tetragonal TiNbPd₆ [P4/mmm] by r²SCAN → per-atom electron population of the occupied Ti(3d) states 2.7, EF-referenced center of mass of the occupied Ti 3d partial DOS -2.81 eV, per-atom electron population of the occupied Nb(4d) states 4.0, EF-referenced center of mass of the occupied Nb 4d partial DOS -3.49 eV, per-atom electron population of the occupied Pd(4d) states 9.2, EF-referenced center of mass of the occupied Pd 4d partial DOS -3.89 eV
trigonal PaSeSBr [P3m1] by r2SCAN+rVV10 → per-atom electron population of the occupied Pa(6d) states 2.6, per-atom electron population of the occupied Pa(5f) states 1.7, protactinium 5f band centre (filled states only, valence band top at zero) -1.28 eV, per-atom electron population of the occupied Se(4p) states 4.2, selenium 4p band centre (filled states only, valence band top at zero) -1.65 eV, per-atom electron population of the occupied S(3p) states 4.2
rhombohedral ordered YTe₀.₅Se₀.₁₂₅S₀.₃₇₅ [R3̄m] by r2SCAN+rVV10 → per-atom electron population of the occupied Y(4d) states 2.2, per-atom electron population of the occupied Te(5s) states 1.6, EF-referenced center of mass of the occupied Te 5s partial DOS -12.62 eV, per-atom electron population of the occupied Te(5p) states 4.6, EF-referenced center of mass of the occupied Te 5p partial DOS -4.20 eV, per-atom electron population of the occupied Se(4p) states 4.5
triclinic C₉H₁₂O₄ [P1] by r2SCAN+rVV10 → per-atom electron population of the occupied C(2p) states 2.7, carbon 2p band centre (filled states only, valence band top at zero) -4.64 eV, per-atom electron population of the occupied H(1s) states 0.7, hydrogen 1s band centre (filled states only, valence band top at zero) -4.78 eV, per-atom electron population of the occupied O(2p) states 4.6, oxygen 2p band centre (filled states only, valence band top at zero) -3.71 eV
RbKVSeS2 [C2/m] by r2SCAN+rVV10 → per-atom electron population of the occupied Rb(4p) states 6.0, rubidium 4p band centre (filled states only, valence band top at zero) -11.12 eV, per-atom electron population of the occupied K(3p) states 6.0, potassium 3p band centre (filled states only, valence band top at zero) -13.93 eV, per-atom electron population of the occupied V(3d) states 3.8, vanadium 3d band centre (filled states only, valence band top at zero) -2.58 eV
orthorhombic Hf₃Rh₂Si₃ [Cmcm] by r²SCAN → per-atom electron population of the occupied Hf(5d) states 3.1, EF-referenced center of mass of the occupied Hf 5d partial DOS -2.47 eV, per-atom electron population of the occupied Rh(4d) states 8.3, EF-referenced center of mass of the occupied Rh 4d partial DOS -3.37 eV, per-atom electron population of the occupied Si(3p) states 2.9, EF-referenced center of mass of the occupied Si 3p partial DOS -3.81 eV
Zr2ZnC [R-3m] by r²SCAN → per-atom electron population of the occupied Zr(4d) states 3.1, EF-referenced center of mass of the occupied Zr 4d partial DOS -2.32 eV, per-atom electron population of the occupied Zn(3d) states 9.9, EF-referenced center of mass of the occupied Zn 3d partial DOS -7.15 eV, per-atom electron population of the occupied C(2p) states 3.3, EF-referenced center of mass of the occupied C 2p partial DOS -3.14 eV
tetragonal VGaAsO [P4/nmm] by r²SCAN → per-atom electron population of the occupied V(3d) states 3.4, EF-referenced center of mass of the occupied V 3d partial DOS -2.27 eV, per-atom electron population of the occupied Ga(4s) states 1.1, EF-referenced center of mass of the occupied Ga 4s partial DOS -7.08 eV, per-atom electron population of the occupied Ga(4p) states 1.3, EF-referenced center of mass of the occupied Ga 4p partial DOS -4.36 eV
orthorhombic La₄FeIn [Immm] by r²SCAN → per-atom electron population of the occupied La(5d) states 2.3, EF-referenced center of mass of the occupied La 5d partial DOS -1.36 eV, per-atom electron population of the occupied La(4f) states 0.1, EF-referenced center of mass of the occupied La 4f partial DOS -1.02 eV, per-atom electron population of the occupied Fe(3d) states 6.7, EF-referenced center of mass of the occupied Fe 3d partial DOS -2.32 eV
tetragonal Am₂GeMoO₈ [I4̄] by r²SCAN → per-atom electron population of the occupied Ge(4p) states 1.0, germanium 4p band centre (filled states only, valence band top at zero) -5.10 eV, per-atom electron population of the occupied Mo(4d) states 3.4, molybdenum 4d band centre (filled states only, valence band top at zero) -6.49 eV, per-atom electron population of the occupied O(2p) states 4.8, oxygen 2p band centre (filled states only, valence band top at zero) -4.15 eV
tetragonal Ca₅Pt₂Sn [I4/mcm] by r²SCAN → per-atom electron population of the occupied Pt(5d) states 9.5, EF-referenced center of mass of the occupied Pt 5d partial DOS -3.16 eV, per-atom electron population of the occupied Sn(5s) states 1.7, EF-referenced center of mass of the occupied Sn 5s partial DOS -7.26 eV, per-atom electron population of the occupied Sn(5p) states 4.3, EF-referenced center of mass of the occupied Sn 5p partial DOS -1.73 eV
tetragonal Cu₂ZnInS₄ [I4̄2m] by r²SCAN → per-atom electron population of the occupied In(5p) states 1.6, per-atom electron population of the occupied S(3p) states 4.9, EF-referenced center of mass of the occupied S 3p partial DOS -3.41 eV